PBEsol predicts that Hf<sub>5</sub>Pt<sub>3</sub> (P-4m2) (under uniaxial strain of +1% in the [001] direction) has a volume of 18.3 Å^3/atom.
r2SCAN predicts that Rb<sub>3</sub>NbSeTe<sub>3</sub> (R3m) ((0001)-plane biaxial strain: +2.4%) has a lowest optical phonon frequency at Γ (imaginary shown as negative) of 31.04 cm^-1, an average electronic part of the relative permittivity of 4.307 and a mean long-wavelength refractive index of 2.075.
PBEsol predicts that Ga<sub>3</sub>GeCN<sub>3</sub> (Pm) (external pressure of 4.5 GPa) has a lowest optical phonon frequency at Γ (imaginary shown as negative) of 136.1 cm^-1, an average electronic part of the relative permittivity of 6.283 and a mean long-wavelength refractive index of 2.507.
MACE-MPA-0+D3(BJ) (machine-learned potential) gives Cu<sub>2</sub>SnS<sub>3</sub> (dicopper tin trisulfide) (Cc) (under uniaxial strain of +1% in the [001] direction) a lowest optical phonon frequency at Γ (imaginary shown as negative) of 54.66 cm^-1.